Computed values

hexagonal Gd2O3(11-20) surface (#164), 7.4 Å thick; EV93; largest spin moment on one atom: 6.749 μB
BaCa2MgSe4 (Cmcm), Br substituting for Se (next to 4 Ca), 1 in 16; r2SCAN; substitution energy: 0.69 eV